Task: estimate the DFT (PBEsol) result for PtBa₂Si (space group R3m, no. 160) (remark: doubtful: two programs disagree under PBEsol).
Answer: ⟨ρλ⟩ (orientational average) 37.03 10⁻¹⁶ Ω m² and in-plane ρλ product 30.54 10⁻¹⁶ Ω m²

Q: What does DFT (PBEsol) give for Zn₂TaHf (space group P4/mmm, no. 123)?
A: The ⟨ρλ⟩ (orientational average) is 10.47 10⁻¹⁶ Ω m², the in-plane ρλ product is 8.257 10⁻¹⁶ Ω m², the ρ × λ parallel to the c axis is 22.64 10⁻¹⁶ Ω m², the νH is 0.309, the polycrystalline longitudinal sound velocity is 4.280 km/s and the aggregate shear-wave velocity VS is 2.251 km/s.

Q: What does DFT (PBEsol) give for ScZn2Al (space group P4/mmm)?
A: The ⟨ρλ⟩ (orientational average) is 8.660 10⁻¹⁶ Ω m², the in-plane ρλ product is 9.494 10⁻¹⁶ Ω m², the ρ × λ parallel to the c axis is 7.366 10⁻¹⁶ Ω m², the νH is 0.247, the polycrystalline longitudinal sound velocity is 5.546 km/s and the aggregate shear-wave velocity VS is 3.213 km/s.

Task: estimate the DFT (PBEsol) result for AgCu (space group I4₁/amd, no. 141).
Answer: ⟨ρλ⟩ (orientational average) 7.487 10⁻¹⁶ Ω m², in-plane ρλ product 7.527 10⁻¹⁶ Ω m², ρ × λ parallel to the c axis 7.410 10⁻¹⁶ Ω m² and νH 0.410

Task: estimate the DFT (PBEsol) result for Au₂MgBa (space group R-3m, no. 166).
Answer: ⟨ρλ⟩ (orientational average) 15.05 10⁻¹⁶ Ω m², in-plane ρλ product 12.82 10⁻¹⁶ Ω m², ρ × λ parallel to the c axis 23.07 10⁻¹⁶ Ω m², νH 0.300, polycrystalline longitudinal sound velocity 2.965 km/s and aggregate shear-wave velocity VS 1.585 km/s

Task: estimate the DFT (PBEsol) result for ZnY₃ (space group P4/mmm, no. 123).
Answer: ⟨ρλ⟩ (orientational average) 16.93 10⁻¹⁶ Ω m², in-plane ρλ product 14.59 10⁻¹⁶ Ω m², ρ × λ parallel to the c axis 24.95 10⁻¹⁶ Ω m², νH 0.243, polycrystalline longitudinal sound velocity 4.149 km/s and aggregate shear-wave velocity VS 2.419 km/s

Task: estimate the DFT (PBEsol) result for TiNbCu2 (space group P4/mmm).
Answer: ⟨ρλ⟩ (orientational average) 6.352 10⁻¹⁶ Ω m², in-plane ρλ product 5.167 10⁻¹⁶ Ω m², ρ × λ parallel to the c axis 11.73 10⁻¹⁶ Ω m², νH 0.346, polycrystalline longitudinal sound velocity 5.430 km/s and aggregate shear-wave velocity VS 2.632 km/s

Task: estimate the DFT (PBEsol) result for Pt₃Ta (space group P4/mmm, no. 123).
Answer: ⟨ρλ⟩ (orientational average) 6.518 10⁻¹⁶ Ω m², in-plane ρλ product 5.219 10⁻¹⁶ Ω m², ρ × λ parallel to the c axis 12.97 10⁻¹⁶ Ω m², νH 0.334, polycrystalline longitudinal sound velocity 4.434 km/s and aggregate shear-wave velocity VS 2.216 km/s

Q: What does DFT (PBEsol) give for PdTa₂ (space group I4/mcm, no. 140)?
A: The ⟨ρλ⟩ (orientational average) is 12.00 10⁻¹⁶ Ω m², the in-plane ρλ product is 14.25 10⁻¹⁶ Ω m², the ρ × λ parallel to the c axis is 9.115 10⁻¹⁶ Ω m², the relative energy E_rel (reference: P4/nmm structure) is 156.4 meV/atom, the νH is 0.361 and the polycrystalline longitudinal sound velocity is 4.600 km/s.

Task: estimate the DFT (PBEsol) result for Y₂SiSe (space group P4/mmm, no. 123).
Answer: ⟨ρλ⟩ (orientational average) 32.52 10⁻¹⁶ Ω m², in-plane ρλ product 32.45 10⁻¹⁶ Ω m², ρ × λ parallel to the c axis 32.65 10⁻¹⁶ Ω m², νH 0.255, polycrystalline longitudinal sound velocity 5.290 km/s and aggregate shear-wave velocity VS 3.035 km/s

Q: What does DFT (PBEsol) give for Ir₂TiY (space group P4/mmm, no. 123)?
A: The ⟨ρλ⟩ (orientational average) is 10.43 10⁻¹⁶ Ω m², the in-plane ρλ product is 12.83 10⁻¹⁶ Ω m², the ρ × λ parallel to the c axis is 7.593 10⁻¹⁶ Ω m², the νH is 0.323, the polycrystalline longitudinal sound velocity is 4.667 km/s and the aggregate shear-wave velocity VS is 2.385 km/s.

Task: estimate the DFT (PBEsol) result for CuAgHf₂ (space group P4mm, no. 99).
Answer: ⟨ρλ⟩ (orientational average) 12.26 10⁻¹⁶ Ω m², in-plane ρλ product 11.05 10⁻¹⁶ Ω m², ρ × λ parallel to the c axis 15.67 10⁻¹⁶ Ω m², νH 0.309, polycrystalline longitudinal sound velocity 4.146 km/s and aggregate shear-wave velocity VS 2.179 km/s

Q: What does DFT (PBEsol) give for ZnIn₂Zr (space group I4/mmm, no. 139)?
A: The ⟨ρλ⟩ (orientational average) is 11.19 10⁻¹⁶ Ω m², the in-plane ρλ product is 11.48 10⁻¹⁶ Ω m², the ρ × λ parallel to the c axis is 10.65 10⁻¹⁶ Ω m², the νH is 0.258, the polycrystalline longitudinal sound velocity is 4.526 km/s and the aggregate shear-wave velocity VS is 2.587 km/s.

Q: What does DFT (PBEsol) give for RuNb₂ (space group I4/mmm, no. 139)?
A: The ⟨ρλ⟩ (orientational average) is 8.077 10⁻¹⁶ Ω m², the in-plane ρλ product is 7.691 10⁻¹⁶ Ω m², the νH is 0.380, the polycrystalline longitudinal sound velocity is 5.642 km/s, the aggregate shear-wave velocity VS is 2.482 km/s and the Debye temperature from elastic constants is 329.9 K.

Q: What does DFT (PBEsol) give for YLuZr (space group P3m1)?
A: The ⟨ρλ⟩ (orientational average) is 13.42 10⁻¹⁶ Ω m², the in-plane ρλ product is 11.33 10⁻¹⁶ Ω m², the ρ × λ parallel to the c axis is 21.25 10⁻¹⁶ Ω m², the νH is 0.281, the polycrystalline longitudinal sound velocity is 3.548 km/s and the aggregate shear-wave velocity VS is 1.959 km/s.

Task: estimate the DFT (PBEsol) result for Hf₂As (space group I4/mmm, no. 139).
Answer: ⟨ρλ⟩ (orientational average) 12.47 10⁻¹⁶ Ω m², in-plane ρλ product 18.10 10⁻¹⁶ Ω m², ρ × λ parallel to the c axis 7.692 10⁻¹⁶ Ω m², νH 0.294, polycrystalline longitudinal sound velocity 4.139 km/s and aggregate shear-wave velocity VS 2.237 km/s